Computed values

With r²SCAN ΔSCF on r²SCAN+rVV10 geometries, we obtain for a surface Ga atom (bonded to 3 O, and to N of the adsorbate; 1.0 Å below the adsorbate-free surface's top heavy atom) beside reacted Ta(NMe2)5 (turned into C10H31N5Ta (with H from the slab, on Ga and O)) on InGaZnO4 (amorphous, 6.9 surface OH per nm²) (surface coverage 0.86 nm⁻²) (remark: its lab check passed, but had no case like this; one small patch, and a learned potential made the glass; the surface is metastable, as it has a lower form; its calibration, in a metal, may not carry over; other products may be lower) a Ga 2p3/2 BE (vs. E_vac of the adsorbate-free surface, one-point calibration to experiment) of 1122.04 eV.
Calculations on the reaction O-H* + (O)2Al(OiPr)* → (O)3Al* + iPrOH (later ligand exchange; following O-H* + AlMe2(OiPr) → O-AlMe(OiPr)* + CH4 and then O-H* + O-AlMe(OiPr)* → (O)2Al(OiPr)* + CH4; the grafted Al is bonded to two O, one OH and one Si of the surface) on amorphous SiO2 surface bearing 4.1 OH groups per nm² (surface cell area 1.45 nm²) with r²SCAN+rVV10 (remark: one patch of a glass that a learned potential made) yield a ZPE contribution to the activation energy of -0.10 eV and a zero-point vibrational contribution to the energy of reaction to the separated products of -0.05 eV.